DFT results

PET-MAD-S 1.6 (machine-learned potential) gives BaCuZnGa2 (I-4m2, #119) (remark: without LO-TO splitting) a highest optical phonon frequency at Γ of 191 cm⁻¹.
PET-OMat-S (machine-learned potential) gives NiRhF6 (R-3) (-1.2% biaxial strain in the (0001) plane) (remark: without LO-TO splitting) a highest optical phonon frequency at Γ of 591 cm⁻¹.